First-principles data

formula  system  functional  remark  result
OH-terminated α-cristobalite SiO$_2$(101) bearing 4.9 single Si–OH groups per square nanometer  C atom (in C3H9OSi; bonded to 3 H and O) of the adsorbed product of the step O-SiMe3* + H2O2 → O-SiMe2(OMe)* + H2O (earlier: SiMe3(NMe2) binds at O-H and loses NMe2 as HNMe2), adsorbate coverage of 0.61 per nm²  r2SCAN ΔSCF on r2SCAN+rVV10 geometries  its lab check passed, but had no case like this; the product may have lower forms  core-level C 1s binding energy (from the vacuum level of the adsorbate-free surface, calibrated to one measured line) 292.22 eV
2×1-reconstructed Si(100) slab with both atoms of every dimer singly F-terminated  C atom (bonded to 3 H and Si; one of 3 alike) of intact adsorbed SiMe3(NMe2), adsorbate coverage of 0.85 per nm²  r2SCAN ΔSCF on r2SCAN+rVV10 geometries  its lab check passed, but had no case like this  core-level C 1s binding energy (from the vacuum level of the adsorbate-free surface, calibrated to one measured line) 290.37 eV
F/a-Al$_2$O$_3$ at 7.2 F atoms nm⁻²  C atom (bonded to 2 H, C and S) of intact adsorbed EtSH, adsorbate coverage of 0.90 per nm²  PBEsol ΔSCF on r2SCAN+rVV10 geometries  its lab check passed, but had no case like this; one small patch, and a learned potential made the glass; the surface is metastable, as it has a lower form; a bond of the surface opens  core-level C 1s binding energy (from the vacuum level of the adsorbate-free surface, calibrated to one measured line) 292.19 eV
bare Mo(110) slab  C atom (bonded to 3 H and Si; one of 4 alike) of intact adsorbed SiMe3(NHSiMe3), adsorbate coverage of 0.89 per nm²  RPBE ΔSCF on r2SCAN+rVV10 geometries  its lab check passed, but had no case like this; the hole is probably overscreened in this small cell; a charge-transfer final state, so the main line may lie higher  core-level C 1s binding energy (from the Fermi level, calibrated to one measured line) 285.06 eV
amorphous HfO$_2$ bearing 6.7 OH groups per square nanometer  C atom (bonded to 2 H, N and C; one of 3 alike) of intact adsorbed NEt3, adsorbate coverage of 0.84 per nm²  HSE06 ΔSCF on r2SCAN+rVV10 geometries  its lab check passed, but had no case like this; one small patch, and a learned potential made the glass  core-level C 1s binding energy (from the vacuum level of the adsorbate-free surface, calibrated to one measured line) 290.11 eV
bare Ru(0001) slab  C atom (bonded to 2 O, and to 3 Ru of the surface) of intact adsorbed CO2, adsorbate coverage of 0.99 per nm²  RPBE ΔSCF on r2SCAN+rVV10 geometries  -  core-level C 1s binding energy (from the Fermi level, calibrated to one measured line) 286.11 eV
bare RuAl(110)  C atom (in C2H5; bonded to 2 H and C, and to 2 Ru of the surface; one of 2 alike) of reacted GaEt3 (split into C2H5Ga (on Al and Ru) and 2 × C2H5 (on Ru)), coverage 1.00 per nm²  PBEsol ΔSCF on r2SCAN+rVV10 geometries  its lab check passed, but had no case like this; other products may be lower  core-level C 1s binding energy (from the Fermi level, calibrated to one measured line) 284.90 eV
0.25 ML O(fcc)/Ir(111)-(2×2)  C atom (bonded to 2 H and C, and to Ir of the surface; one of 2 alike) of intact adsorbed C2H4, adsorbate coverage of 0.98 per nm²  PBEsol ΔSCF on r2SCAN+rVV10 geometries  -  core-level C 1s binding energy (from the Fermi level, calibrated to one measured line) 283.67 eV
clean C54-TiSi$_2$(001)  C atom (bonded to 2 O and C, and to Si of the surface) of intact adsorbed CF3COOH, adsorbate coverage of 0.64 per nm²  RPBE ΔSCF on r2SCAN+rVV10 geometries  its lab check passed, but had no case like this; the thin slab distorts; the surface is metastable, as it has a lower form  core-level C 1s binding energy (from the Fermi level, calibrated to one measured line) 287.58 eV
beta-Si$_3$N$_4$ (0001) (clean surface)  C atom (bonded to 3 H and N; 1.9 Å above the adsorbate-free surface's top heavy atom) of intact adsorbed SiMe3(NMe2), adsorbate coverage of 0.67 per nm²  HSE06 ΔSCF on r2SCAN+rVV10 geometries  its lab check passed, but had no case like this; the surface is metastable, as it has a lower form; at best metastable, as a reacted form is lower  core-level C 1s binding energy (from the vacuum level of the adsorbate-free surface, calibrated to one measured line) 290.99 eV